First-principles data

Q: What does r2SCAN give for GaAl$_{2}$N$_{3}$ in #156?
A: The lowest zone-center optical phonon frequency (negative if imaginary) is 154.4 cm^-1, the mean κ$_{lat}$ (T = 300 K) is 141.7 W/(m·K), the κ$_{L}$ (⊥ c, 300 K) is 169.4 W/(m·K), the c-axis lattice thermal conductivity at room temperature is 86.35 W/(m·K) and the average lattice thermal conductivity of the isotopically pure crystal at room temperature is 150.0 W/(m·K).

Q: What does LDA give for Ta2NbGe6 in C222?
A: The ΔE$_{f}$ is -0.37 eV per atom.

Q: What does r2SCAN give for Zr$_{2}$RuZn in #123 (using the Ti$_{2}$RuZn cell parameters)?
A: The ρλ perpendicular to the c-axis is 13.88 10⁻¹⁶ Ω m² and the ρλ figure of merit for c-axis transport is 15.14 10⁻¹⁶ Ω m².

Q: What does SevenNet-l3i5 (machine-learned potential) give for CdSnTeO$_{6}$ in #149 (using the CdGeTeO$_{6}$ cell parameters) (remark: without LO-TO splitting)?
A: The highest phonon wavenumber at q = 0 (without LO–TO splitting) is 684 cm^-1.